{"formula": "gas-phase dissociative electron attachment e⁻ + GaH(NEtMe) → GaH⁻ + NEtMe", "xc": "CCSD(T)//ωB97X-D3(BJ)", "remark": "not checked against measurements", "thermochemical threshold at 0 K [eV]": 1.56}
{"formula": "gas-phase DEA channel CoCl2(OH2) + e⁻ → CoCl2⁻ + H2O", "xc": "PBE0-D3(BJ)//ωB97X-D3(BJ)", "remark": "not checked against measurements", "thermochemical threshold at 0 K [eV]": -1.73}
{"formula": "gas-phase ion-pair formation e⁻ + i-C3F7OCH3 → (CF3)2CFOCH2⁺ + H⁻ + e⁻", "case": "parent molecule: heptafluoroisopropyl methyl ether", "xc": "r2SCAN-D4//ωB97X-D3(BJ)", "remark": "not checked against measurements", "thermochemical threshold at 0 K [eV]": 11.43}
{"formula": "ion-pair process e⁻ + CF3OCH3(g) → CF3⁻(g) + OCH3⁺(g, rearranged) + e⁻", "case": "parent molecule: methyl trifluoromethyl ether", "xc": "CCSD(T)//ωB97X-D3(BJ)", "remark": "not checked against measurements", "thermochemical threshold at 0 K [eV]": 9.88}
{"formula": "appearance of Br⁺ from gaseous ZrBr4 under electron impact (co-products: ZrBr3 + 2 e⁻)", "xc": "PBE0-D3(BJ)//ωB97X-D3(BJ)", "remark": "not checked against measurements", "thermochemical threshold at 0 K [eV]": 15.95}
{"formula": "electron-induced heterolytic cleavage NH2OH → HONH⁺ + H⁻ in the gas phase", "case": "parent molecule: hydroxylamine", "xc": "r2SCAN-D4//ωB97X-D3(BJ)", "remark": "not checked against measurements", "thermochemical threshold at 0 K [eV]": 12.44}
{"formula": "electron-impact cracking of MgCl(OH) gas to MgCl⁺ + OH + 2e⁻", "xc": "r2SCAN-D4//ωB97X-D3(BJ)", "remark": "not checked against measurements", "thermochemical threshold at 0 K [eV]": 12.23}
{"formula": "appearance of O⁺ from gaseous CF3OO under electron impact (co-products: CF3O + 2 e⁻)", "case": "parent molecule: trifluoromethylperoxyl radical", "xc": "PBE0-D3(BJ)//ωB97X-D3(BJ)", "remark": "not checked against measurements", "thermochemical threshold at 0 K [eV]": 16.45}
{"formula": "gas-phase dissociative ionization e⁻ + GaMe(O2CH) → Ga(O2CH)⁺ + CH3 + 2 e⁻", "xc": "B2GP-PLYP-D3(BJ)//ωB97X-D3(BJ)", "remark": "not checked against measurements", "thermochemical threshold at 0 K [eV]": 10.30}
{"formula": "gas-phase electron–YFCl2 collision process yielding the YCl2⁺ fragment ion, a neutral F atom and 2 free electrons", "xc": "B2GP-PLYP-D3(BJ)//ωB97X-D3(BJ)", "remark": "not checked against measurements", "thermochemical threshold at 0 K [eV]": 13.33}
{"formula": "electron-induced heterolytic dissociation ZnCl2(CO) → ZnCl2⁻ + CO⁺ in the gas phase", "xc": "r2SCAN-D4//ωB97X-D3(BJ)", "remark": "not checked against measurements", "thermochemical threshold at 0 K [eV]": 12.82}
{"formula": "gas-phase DEA reaction RuH(PF3)3 + e⁻ → Ru(PF3)3⁻ + H", "xc": "PBE0-D3(BJ)//ωB97X-D3(BJ)", "remark": "not checked against measurements", "thermochemical threshold at 0 K [eV]": 0.22}
{"formula": "gas-phase ion-pair formation e⁻ + ZrCp(NH2)2 → ZrCp(NH2)⁺ + NH2⁻ + e⁻", "xc": "PBE0-D3(BJ)//ωB97X-D3(BJ)", "remark": "not checked against measurements", "thermochemical threshold at 0 K [eV]": 9.37}
{"formula": "electron-induced heterolytic cleavage InCl3(OH2) → InCl2(OH2)⁺ + Cl⁻ in the gas phase", "xc": "PBE0-D3(BJ)//ωB97X-D3(BJ)", "remark": "not checked against measurements", "thermochemical threshold at 0 K [eV]": 7.53}
{"formula": "appearance of O⁺ from gaseous TeO2Br2 under electron impact (co-products: TeOBr2 + 2 e⁻)", "xc": "PBE0-D3(BJ)//ωB97X-D3(BJ)", "remark": "not checked against measurements", "thermochemical threshold at 0 K [eV]": 15.78}
{"formula": "gas-phase dissociative electron attachment e⁻ + AlH2(OtBu) → AlH2⁻ + OtBu", "xc": "ωB97M-V//ωB97X-D3(BJ)", "remark": "not checked against measurements", "thermochemical threshold at 0 K [eV]": 3.95}
{"formula": "gas-phase dissociative electron attachment e⁻ + ZnEt(OSiH3) → Zn(OSiH3)⁻ + C2H5", "xc": "r2SCAN-D4//ωB97X-D3(BJ)", "remark": "not checked against measurements", "thermochemical threshold at 0 K [eV]": 0.74}
{"formula": "the gas-phase ion-pair formation e⁻ + TaH2Cl3 → TaH2Cl2⁺ + Cl⁻ + e⁻", "xc": "B2GP-PLYP-D3(BJ)//ωB97X-D3(BJ)", "remark": "not checked against measurements", "thermochemical threshold at 0 K [eV]": 8.37}
{"formula": "appearance of O⁺ from gaseous YOF under electron impact (co-products: YF + 2 e⁻)", "xc": "CCSD(T)//ωB97X-D3(BJ)", "remark": "not checked against measurements", "thermochemical threshold at 0 K [eV]": 19.53}
{"formula": "gas-phase dissociative electron attachment e⁻ + Ge(OH)(OtBu) → Ge(OtBu)⁻ + OH", "xc": "r2SCAN-D4//ωB97X-D3(BJ)", "remark": "not checked against measurements", "thermochemical threshold at 0 K [eV]": 3.62}
{"formula": "gas-phase dissociative ionization e⁻ + n-C3F7OCH3 → CF3CF2CF2OCH2⁺ + H + 2 e⁻", "case": "parent molecule: heptafluoropropyl methyl ether", "xc": "B2GP-PLYP-D3(BJ)//ωB97X-D3(BJ)", "remark": "this method's mean absolute error is over its lab check's limit", "thermochemical threshold at 0 K [eV]": 12.24}
{"formula": "gas-phase dissociative ionization e⁻ + MoO2(OMe) → MoO(OMe)⁺ + O + 2 e⁻", "xc": "CCSD(T)//ωB97X-D3(BJ)", "remark": "not checked against measurements; some of this molecule's thresholds have a large triples correction", "thermochemical threshold at 0 K [eV]": 14.12}
{"formula": "the gas-phase dissociative ionization e⁻ + InCl(NMe3) → In(NMe3) + Cl⁺ + 2 e⁻", "xc": "PBE0-D3(BJ)//ωB97X-D3(BJ)", "remark": "not checked against measurements", "thermochemical threshold at 0 K [eV]": 17.51}
{"formula": "the gas-phase dissociative electron attachment e⁻ + InHI2 → InI2 + H⁻", "xc": "PBE0-D3(BJ)//ωB97X-D3(BJ)", "remark": "not checked against measurements", "thermochemical threshold at 0 K [eV]": 1.96}